First-principles data

Crystal; Symmetry; Method; DOS(EF) [per eV per atom]
hexagonal InCoTi; P-62m; r2SCAN meta-GGA; 0.60